First-principles data

- ditantalum nitride (P-3m1, #164), freestanding [0001]-oriented nanowire, 0.46 nm in diameter,, 6 atoms per unit cell, composition Ta4N2: PBEsol + non-self-consistent spin-orbit coupling on rescaled r²SCAN geometries (remark: run without spin, though it may be magnetic) density of states at the Fermi level 1.49 states/(eV atom)
- reaction Cu(hfac)(vtms)(g) + 1/2 N2H4(g) → Cu(s) + Hhfac(g) + vtms(g) + 1/2 NHNH(g), Hhfac: hexafluoroacetylacetone (enol), hfac: hexafluoroacetylacetonate, vtms: vinyltrimethylsilane, SiC5H12: ωB97M(2) with measured sublimation enthalpies (remark: the same calculation in ωB97M-V missed its lab check) reaction enthalpy at 298 K 0.96 eV
- amorphous Ga-Zn oxide (Ga:Zn = 5:1), O atom (bonded to 3 Ga; 3.48 Å from the defect) at an O vacancy (charge +2; the missing O was bonded to 3 Ga; nearest metals Ga at 2.0 Å, Ga at 2.1 Å, Ga at 2.7 Å, Ga at 2.9 Å and Ga at 3.3 Å): r²SCAN (remark: not checked against measurements; a learned potential made the glass; includes a lasting rearrangement of the glass; without the cell's charged background, about 0.2 eV higher per unit of positive charge; with the core hole its sign may differ) initial-state O 1s binding-energy shift (relative to its element's mean in the defect-free film) 0.19 eV, initial-state O 1s binding-energy shift (relative to the same atom without the defect) -0.02 eV
- amorphous HfO2 on an amorphous InGaZnO4 substrate, Ga atom (bonded to 3 O at 1.83 to 1.94 Å and 1 In at 2.64 Å; 2.3 Å from the defect's centre; 6.8 Å into the amorphous InGaZnO4 from the other interface) at an O vacancy with added 2 H (charge +2; 5.1 Å into the amorphous InGaZnO4 from the interface) in a stack: HSE (remark: one small model of the interface; includes a wider rearrangement of the stack; the passivant doesn't stay bonded at the defect) intrinsic-atomic-orbital (IAO) charge of Ga (ground state) 0.67 e
- α-cristobalite SiO2(101) with 4.9 single silanols per nm², band of the bend of OH bonded to Hf and Si (mixed with the bend of OH bonded to Si; one mode per cell) at the reacting site after the step Hf-O-H* + AlMe3 → Hf-O-AlMe2* + CH4 (earlier: HfCl4 binds at O-H and loses Cl as HCl, then H2O replaces the grafted group's Cl with OH, releasing HCl (three times)), 1.6 nm² cell: GGA-PBEsol (remark: not checked against measurements; the product may have lower forms; rough, from few k-points) infrared intensity (per cell, summed over both in-plane directions) 190 km/mol
- an O vacancy with added S near the interface of amorphous La2O3 on amorphous SiO2, 1.8 Å into the amorphous La2O3 from interface 1: HSE (remark: one site in one model; the defect moves or rebonds away from this site; includes a wider rearrangement of the stack; its depth differs with its charge; not checked against measurements) binding energy (positive if bound) relative to a free S atom (charge 0 before and after) 7.85 eV, binding energy (positive if bound) relative to a free S atom (Fermi level at the CBM of amorphous La2O3) 7.85 eV
- zinc-blende GaAs (F-43m), Cr on Ga's site, charge 0, spin 3/2, about C3v symmetry, nucleus: As with 4 Ga at 2.45 Å, 6.14 Å from the atom with the most spin, mean of 3 alike: PBEsol on HSE06 geometries quadrupole coupling eQVzz/h of ⁷⁵As -3.95 MHz, net spin on the atom (in its Voronoi cell) 0.004 electrons
- Cu–P(CH3)3 bond scission in Cu(P(CH3)3)* on the Al/Cu-terminated (101) surface of θ-CuAl2, giving Cu* + P(CH3)3*: rev-vdW-DF2 (remark: this method puts whole depositions too far uphill) reaction energy (each species adsorbed separately) 0.28 eV
- encounter complex for gas-phase conversion of PtCl2(CO)2 and Al(C2H5)3 into Pt(C2H5)Cl(CO)2 and Al(C2H5)2Cl by ligand exchange, calculated as a singlet: ωB97X-D3(BJ) Al-Cl distance (bond that the reaction forms) 2.51 Å, Al-Cl Mayer bond order (bond that the reaction forms) 0.36
- 2-atom Re nanocluster on a bare rutile TiO2(110) support, lowest-energy structure found, unreacted with the surface: HSE06+D3(BJ)//r²SCAN+rVV10 (remark: the same calculation in r2SCAN+rVV10 missed its lab check; depends on the slab's thickness) binding energy per atom against free atoms (positive if bound) 3.80 eV
- interstitial H in amorphous In-Sn-O with an In/Sn atomic ratio of 1/1, Fermi level at the conduction band edge, relative to ½H2: DD-PBE0 (remark: a learned potential made the glass; not checked against measurements; some of its traps are shallow in r2SCAN, and may ionise in a larger cell) standard deviation over sites of the formation energy (charge -1) 0.37 eV
- non-crystalline ZrF4, ligand transfer F* + TiCl4 → Cl* + TiFCl3, which hands Cl to a top Zr atom (originally bonded to 6 F), periodic surface cell, 1.39 nm² in area: transition-state theory on rev-vdW-DF2//r²SCAN+rVV10 (remark: r2SCAN+rVV10 missed its lab check on barriers; a higher saddle may lie on the way; one site of one small amorphous model; the products lie above the transition state) log10 of the rate of crossing the barrier in s⁻¹ (from the gas at 1 Torr, per free site, 150 °C) 2.9, log10 of the rate of crossing the barrier in s⁻¹ (from the gas at 1 Torr, per free site, 250 °C) 2.4, log10 of the rate of crossing the barrier in s⁻¹ (from the gas at 1 Torr, per free site, 350 °C) 2.1